Computed values

Crystal, Space group, Case, Theory, Remark, E_vac − E_CBM [eV]
K3F2Br, Immm, "(100) facet, t_film = 10.7 Å", r²SCAN+SOC, -, 0.9
AgF2H, R-3m, "(11-20) surface, 3.7 Å film", DFT-r2SCAN, -, 3.7
Cu3InSe4, I-42m, "(100) facet, t_film = 5.6 Å", HISS, -, 4.1
MgBe2S3, Cc, "(010) facet, t_film = 10.9 Å", DFT-PBEsol, -, 2.9
SrZn2F6, P-31m, "(11-20) facet, t_film = 5.3 Å", DFT-HSE06, -, 2.6
BeGeAs2, I-42d, "(110) facet, t_film = 7.6 Å", DFT (LDA), -, 4.8
Cd3ZnS2Te2, P3m1, "(11-20) facet, t_film = 8.5 Å", DFT-r2SCAN, -, 3.8
InCrS3, -, "neutral antisite Cr on the In sublattice in a sheet, 20-atom supercell", DFT-r2SCAN, doubtful, 5.1